DFT results

We ran r2SCAN+rVV10 on substitutional Cu on the Pb site (CuPb) in La2PbTiO6 (space group R3) (1/4 substitution) (remark: doubtful: the run may have ended in a false, metastable or unconverged electronic or spin state) and found that its substitution energy is 1.11 eV.